Calculated properties

Task: estimate the RPBE//r2SCAN+rVV10 result for the etch step Cl2(g) → Cl (on a further H) + Cl (on the site's own Si and its neighbour Si), with the surface's Si-Si (the named bond) and Si-H parted, which frees HCl (the first reaction of Cl2 near the Si-Si chain bond of (*Si)(*SiH)SiCl2; once the site has reacted with 1 HCl) on Si(110):H (1 H per top Si) (simulation cell of 1.25 nm²) (remark: r2SCAN+rVV10 missed its lab check on barriers; another bond may react more easily).
Answer: Ea (from the adsorbed state) 0.57 eV, ΔE‡ measured from the separated reactants 0.68 eV, reverse activation energy 0.67 eV and overall energy barrier (largest rise from any state to a later one) 0.68 eV

Task: estimate the rev-vdW-DF2//r2SCAN+rVV10 result for the reaction OH* + Si(nBu)(OH)3 → C4H11O3Si* + H2O (Si(nBu)(OH)3 = butyltrihydroxysilane) on methylated amorphous SiO2 as a model for SiOCH, with 2.8 Si–CH3 nm⁻² and 1.4 OH nm⁻² (A = 1.45 nm² per cell) (remark: r2SCAN+rVV10 missed its lab check on barriers; one patch of a glass that a learned potential made; the slab may have a lower form).
Answer: activation barrier relative to the adsorbed state 1.46 eV and transition-state energy referenced to the reactants at infinite separation 0.41 eV